DFT results

With GW (G0W0 from r²SCAN), we obtain for AcN (P6$_3$mc) (start: r²SCAN) a calculated band gap of 1.0 eV. With r²SCAN+rVV10, we obtain for Mg$_2$Cd$_3$TeS$_4$ (Cm) a shear modulus of 17 GPa and a Young's modulus of 46 GPa. Calculations on Ba2In2O5 (Ima2) with HSE06 with spin-orbit coupling where it matters, over all directions yield a mean electron effective mass of 0.29 m_e. With r2SCAN, we obtain for the (010) surface of PtGe4 (Ccce) a work function of 4.7 eV. Calculations on NdSCl (P2$_1$/c) with r²SCAN+rVV10 yield a density of 4.36 g/cm³ and an energy above competing phases of 10 meV/atom. With r²SCAN+rVV10, we obtain for the (01-11) surface of Pd$_2$In$_3$ (P-3m1) a surface energy of 1.1 J/m2. With PBEsol, we obtain for the (10-11) surface of V4SiN3 (P63/mmc) a surface energy of 1.7 J/m2. Calculations on LuFe6Sn6 (P6/mmm) with r2SCAN yield a shear modulus of 65 GPa and a Young's modulus of 161 GPa. With r2SCAN, we obtain for K2Ag5In4 (Fmmm) a width of the hyperbolic range of photon energy of 0.00 eV, a chroma C* of 0.0, a lightness L* of 83, a redness a* of 0.00, a yellowness b* of 0.0 and a least plasma energy over polarisations of 3.65 eV. With r2SCAN, we obtain for Cu$_2$InBSe$_4$ (I-4) a bulk modulus of 75 GPa. With r²SCAN+rVV10, we obtain for ScInS$_3$ (R3m) a density of 3.65 g/cm³, an energy above competing phases of 50 meV/atom and a cohesive energy of 4.66 eV/atom. With r2SCAN, we obtain for the (0001) surface of Ba3CdO4 (R-3c) a surface energy of 0.4 J/m2. With r²SCAN+U, we obtain for CdCrIO$_6$ (P312) a volume of 12 Å³/atom. With r2SCAN, we obtain for the (110) surface of NaZn2GaTe4 (I-42m) a surface energy of 0.2 J/m2. With r2SCAN, we obtain for the (110) surface of FeAu4 (I4/m) a surface energy of 1.2 J/m2. With the Bethe-Salpeter equation for an X-ray absorption spectrum (on r²SCAN's bands), we obtain for Tl$_3$PO$_4$ (P6$_3$) a cross-section at the first peak of the O K edge by the Bethe-Salpeter equation of 1.42 Mb.